DFT results

Within DFT (PBEsol), In3Ga2As3Sb2 [No. 44] is found to have a calculated bandgap of 0.00 eV.